First-principles data

1. In4AlPAs4 [I-4m2], (100) surface, 8.4 Å film: PET-MAD-S 1.6 (machine-learned potential) surface energy γ 0.64 J/m²
2. Nb4W3Mo4 [C2/m], (110) surface, 8.9 Å film: HISS (remark: doubtful: it includes the strain energy of another functional's geometry) surface energy γ 3.43 J/m²
3. monoclinic Cr$_2$FeS$_4$ [C2/m], (010) slab, 4.7 Å film: MACE-MPA-0 (machine-learned potential) surface energy γ 0.55 J/m²
4. Pd2Al [Pnma], (100) surface, 10.8 Å film: HISS+SOC (remark: doubtful: it includes the strain energy of another functional's geometry) surface energy γ 1.69 J/m²
5. Y3AlSe2 [Immm], (001) surface, 12.7 Å film: r2SCAN+rVV10 (remark: doubtful: it includes the strain energy of another functional's geometry) surface energy γ 1.19 J/m²
6. orthorhombic AlTaB [Cmcm], (001) slab, 4.6 Å film: HSE06 (remark: doubtful: it includes the strain energy of another functional's geometry) surface energy γ 2.67 J/m²
7. tetragonal CuNb$_2$Ti [P4mm], (110) slab, 6.9 Å film: PBEsol surface energy γ 2.19 J/m²
8. orthorhombic BiSc$_3$Te$_2$ [Immm], (001) slab, 18.6 Å film: HSE12s (remark: doubtful: it includes the strain energy of another functional's geometry) surface energy γ 0.69 J/m²